Calculated properties

An O atom (bonded to 2 Ga and 1 Zn; 2.80 Å from the defect) at interstitial H (charge +1; as a hydroxyl; nearest metals Ga at 2.4 Å, Ga at 2.4 Å, Ga at 2.8 Å, Ga at 3.0 Å and Ga at 3.1 Å) in non-crystalline Ga-Zn oxide of metal composition Ga:Zn = 5:1 was studied in r²SCAN (remark: such values missed their lab check; a learned potential made the glass), where its C_Q(¹⁷O) equals 6.13 MHz and its EFG asymmetry parameter η equals 0.13.

Within harmonic transition-state theory on optB88-vdW//rev-vdW-DF2, the reaction SiH3OCH(CH3)2* → CH3CH(CH3)O* + SiH3* on Si/Ti-terminated Ti5Si3(0001) (remark: the same calculation in rev-vdW-DF2 missed its lab check on barriers; the program warned about an electronic state; the barrier may be too low, as DFT didn't follow the whole path; it probably has a faster way to split) is found to have a log10(kf/s⁻¹) at 200 °C of 10.1, a log10(kf/s⁻¹) at 300 °C of 10.7, a log10(kf/s⁻¹) at 400 °C of 11.0, a lg(k_rev/s⁻¹) at 300 °C, site-normalised, unit coverages of -0.8 and a log10 of the probability of reaction per surface impingement from the gas at 300 °C of 0.0.

Within r²SCAN, a Zn atom (bonded to 4 O; 3.96 Å from the defect) at an O vacancy (charge 0; the missing O was bonded to 1 Ga and 3 Zn; nearest metals Ga at 1.4 Å, Zn at 1.7 Å, Zn at 1.7 Å, Zn at 2.3 Å and Zn at 3.3 Å) in In-Ga-Zn oxide (amorphous, 1:1:2 metal atomic ratio) (remark: not checked against measurements; a learned potential made the glass; with the core hole its sign may differ) is found to have a ΔEB(Zn 1s, initial state) with respect to the pristine-film Zn average of -0.22 eV and an initial-state chemical shift of the Zn 1s XPS binding energy from the same atom's defect-free value of 0.01 eV.

Within rev-vdW-DF2//r2SCAN+rVV10, the reaction SrI* + F* + HI(g) → SrI2* + HF(g) at a top Sr atom (originally bonded to 7 F) on SrF2(111) (1.29 nm² cell) (remark: not checked against measurements; a state may be metastable) is found to have a ΔE_rxn for the ligand-uptake step of 0.09 eV.

The band of the Ge-H stretch of GeH bonded to three Si (one mode per cell) at the reacting site before the step Cl* + H* → HCl(g) (at two neighbouring top atoms (Ge-Cl and Ge-H)) on otherwise H-terminated Si(111) (1.2 nm² supercell) was studied in GGA-PBEsol, where its ⟨d⟩ of the stretching bonds equals 1.546 Å.

Within G0W0@ωB97X-D3(BJ)//ωB97X-D3(BJ), gaseous Li(O2CH) (name: (formato)lithium) (remark: not checked against measurements) is found to have a negative of the energy of occupied level 2 relative to vacuum, counted from the highest, degenerate levels grouped of 11.0 eV, a negative of the energy of occupied level 3 relative to vacuum, counted from the highest, degenerate levels grouped of 14.5 eV, a negative of the energy of occupied level 4 relative to vacuum, counted from the highest, degenerate levels grouped of 15.2 eV, a negative of the energy of occupied level 5 relative to vacuum, counted from the highest, degenerate levels grouped of 16.1 eV, a negative of the energy of occupied level 6 relative to vacuum, counted from the highest, degenerate levels grouped of 19.3 eV and a negative of the energy of occupied level 7 relative to vacuum, counted from the highest, degenerate levels grouped of 29.6 eV.

F segregated to the coincidence interface between Ir(111) and N-terminated wurtzite AlN(000-1) (most favourable interstitial site, a single solute atom per 0.77 nm², 4:3 in-plane cell ratio, misoriented by 30°, AlN strained 1%/1%) was studied in r²SCAN (remark: not checked against measurements; an idealized interface, with no sites tried inside the AlN), where its solute segregation energy, referenced to a substitutional site in bulk Ir (negative values favour segregation) equals -3.34 eV.

An O atom (bonded to 1 In and 3 Ga; 3.00 Å from the defect) at interstitial H (charge +1; as a hydroxyl; nearest metals Ga at 2.4 Å, In at 2.8 Å, Ga at 2.8 Å, In at 3.0 Å and Ga at 3.1 Å) in amorphous In-Ga oxide (In:Ga = 1:2) was studied in LAK on r2SCAN geometries (remark: such values missed their lab check; a learned potential made the glass), where its C_Q(¹⁷O) equals 2.94 MHz.

chromium substituting for molybdenum next to one hydrogen adatom in free-standing monolayer 2H-MoSe2 was studied in HSE06 (remark: a charge is only barely stable), where its stable charge state at midgap Fermi level equals 0.00 e, its most positive stable charge state equals 1 e and its lower end of the range of stable charges equals -1 e.

A surface Ti atom (bonded to 5 N and H, and to C of the adsorbate; 0.1 Å below the adsorbate-free surface's top heavy atom) beside the adsorbed product of the step AlMe2* → AlMe* + Me* (earlier: AlMe3 monomer dissociates at its bond to Me) on bare TiN (100) substrate (surface concentration Γ = 0.86 nm⁻²) was studied in r2SCAN ΔSCF on r2SCAN+rVV10 geometries (remark: its lab check passed, but had no case like this; the program warned about the relaxation's electronic state; its calibration, in a metal, may not carry over; the product may have lower forms), where its Ti 2p3/2 core-level binding energy (CLBE, Fermi-level reference, aligned to one measured peak) equals 454.93 eV.

Within r²SCAN, cubic KO3Ta in Pm-3m, no. 221 (cubic perovskite phase, pure shear stress on the (001) plane in the [110] direction) (remark: past the first instability in r2SCAN) is found to have a frequency of the softest non-translational phonon mode in a small supercell under 7% shear strain (negative values denote imaginary modes) of -2.07 THz, a frequency of the softest non-translational phonon mode in a small supercell under 14% shear strain (negative values denote imaginary modes) of -4.72 THz, a frequency of the softest non-translational phonon mode in a small supercell under 24.5% shear strain (negative values denote imaginary modes) of -9.61 THz and a frequency of the softest non-translational phonon mode in a small supercell under 38.5% shear strain (negative values denote imaginary modes) of -15.59 THz.

An O atom (bonded to 2 In and 2 Ga; 3.75 Å from the defect) at two interstitial H from a split H2 (charge 0; as one H on metal and a hydroxyl; the metals nearest to either H are In at 1.9 Å, In at 2.4 Å, Ga at 2.4 Å, In at 2.5 Å and In at 2.9 Å) in non-crystalline In-Ga oxide of metal composition In:Ga = 3:1 was studied in LAK on r2SCAN geometries (remark: such values missed their lab check; a learned potential made the glass), where its C_Q(¹⁷O) equals -2.11 MHz.

Within r2SCAN ΔSCF on r2SCAN+rVV10 geometries, an O atom (bonded to C and Si, and to Si of the surface) of intact adsorbed SiPh(OMe)3 on amorphous SiO2 after drying, with 1.4 free OH/nm² and exposed, strained Si centers (surface concentration Γ = 0.69 nm⁻²) (remark: its lab check passed, but had no case like this; one small patch, and a learned potential made the glass; the surface is metastable, as it has a lower form; at best metastable, as a reacted form is lower) is found to have a BE(O 1s) relative to E_vac of the surface prior to adsorption (single-line experimental calibration) of 540.00 eV, an O 1s chemical shift referenced to the substrate's own O 1s line of 1.83 eV, an initial-state contribution to the O 1s core-level shift relative to the substrate peak of 2.17 eV and a final-state (screening) contribution to the O 1s binding energy shift from the substrate line of -0.34 eV.

NH2 on Al-terminated ZrAl3(110) with the ZrAl₃-type (D0₂₃) structure was studied in optB88-vdW//rev-vdW-DF2 (remark: the same calculation in rev-vdW-DF2 missed its lab check), where its E_f (vs. NH3(g), H2(g)) equals -1.56 eV.

an added nitrogen atom in amorphous W2C (one cell, rate-limiting saddle of the minimum-barrier percolation path, C at 1.84 Å, W at 2.05, 2.07, 2.11, 2.13 and 2.59 Å, without ZPE correction) was studied in RPBE on rescaled r2SCAN geometries (remark: not checked against measurements; for H in metallic glasses such barriers are mostly above the measured ones; a learned potential made the glass), where its per-atom activation energy of the permeation coefficient with N2 gas as the reference state equals 1.83 eV and its activation energy for diffusion equals 2.56 eV.

A C atom (bonded to 3 H and Al, and to W of the surface) of intact adsorbed AlMe2Cl on clean W(110) (surface concentration Γ = 0.88 nm⁻²) was studied in RPBE ΔSCF on r2SCAN+rVV10 geometries (remark: its lab check passed, but had no case like this; at best metastable, as a reacted form is lower), where its C 1s core-level binding energy (CLBE, Fermi-level reference, aligned to one measured peak) equals 283.41 eV.

Within PW6B95-D3(BJ)//ωB97X-D3(BJ), the gas-phase protolysis of the antimony complex Sb(N(CH3)2)3 by HCl to give Sb(N(CH3)2)2Cl + HN(CH3)2 is found to have a reaction enthalpy ΔHr (298 K) of -86.8 kJ mol⁻¹.

Within r²SCAN, the bound vacancy–sulfur pair in hexagonal Ru in P63/mmc, no. 194 (S in 9-fold Ru coordination) (remark: rough, from a coarse k-mesh) is found to have a defect relaxation volume of 1.7 Å3.

The reaction O-Ti(NMe2)3* → O-Ti(NMe2)(NMeCH2)* + HNMe2 (hydrogen transfer between ligands; following O-H* + Ti(NMe2)4 → O-Ti(NMe2)3* + HNMe2; the grafted Ti is bonded to one O of the surface) on hydroxylated anatase TiO2(001), with 4.7 terminal OH per nm² (1.28 nm² cell) was studied in RPBE//r2SCAN+rVV10 (remark: not checked against measurements; the path ends above the lowest product, and the step's own rise may be far lower; the starting surface has a lower form), where its overall energy barrier including desorption (largest rise from any state to a later one) equals 1.62 eV.

Within B3LYP-D4/C-PCM, the intermediate in the aqueous cleavage of the Si-N bond of Si(OH)3-NHSiH3 (a cluster model of silicon nitride) by H3PO4 (2 further explicit waters, etchant at 1 mol/L, associative path; at this point: adduct) is found to have a Si-N bond distance (bond to the leaving group) of 1.987 Å.

Within r²SCAN, V_MoV_Si in tetragonal MoSi2 in I4/mmm, no. 139 (remark: this method missed its lab check on diffusion in compounds; a lower path may exist; uses lower magnetic states in which it wasn't relaxed) is found to have a migration barrier in the basal plane of 4.13 eV, a basal-plane migration barrier relative to the lowest metastable state on the path of 3.60 eV and an activation energy for migration along [001] of 4.92 eV.

Within HSE06 on r2SCAN geometries, Cu on Ge's site at the 90° Shockley partial in Ge in Fd-3m (Burgers vector 1/6⟨112⟩, line along ⟨110⟩, glide plane (111), core structure: glide set, with the single-period reconstruction, one defect per 16.1 Å of line) (remark: the same calculation in r2SCAN missed its lab check in Si; the clean core has a lower form, which was corrected for; an electronic state is unsure) is found to have a binding energy to the dislocation (positive = attractive) at a Fermi level 0.04 eV above the VBM of 1.30 eV and a binding energy to the dislocation (positive = attractive) at a Fermi level 0.61 eV above the VBM of 1.04 eV.

A Rh-for-Zr substitution (Rh_Zr) in baddeleyite (O2Zr) (charge +1, spin 1, about C1 symmetry, nucleus: O with 1 Rh at 1.82 Å and 2 Zr at 2.37 to 2.43 Å, 1.82 Å from the atom with the most spin) was studied in HSE06, where its isotropic ¹⁷O HFCC equals -20.4 MHz, its axial component of the ¹⁷O hyperfine tensor, (A∥ − A_iso)/2 equals -22.3 MHz, its ¹⁷O quadrupole coupling constant equals 3.52 MHz, its EFG asymmetry parameter η equals 0.87, its spin density integrated over the atom's Voronoi cell equals 0.524 electrons and its s contribution to the site's PAW-sphere spin magnetisation equals 0.008 electrons.

A Ca-for-Al substitution complexed with a Cl-for-O substitution (Ca_Al–Cl_O) in α-Al2O3 in R-3c, no. 167 (charge +2, spin 1, about C1 symmetry, nucleus: O with 4 Al at 1.87 to 2.24 Å and 1 O at 2.11 Å, with the most spin) was studied in r2SCAN on HSE06 geometries (remark: in a test radical the isotropic part was over 25% off the all-electron value), where its isotropic ¹⁷O HFCC equals -42.7 MHz and its axial component of the ¹⁷O hyperfine tensor, (A∥ − A_iso)/2 equals -42.4 MHz.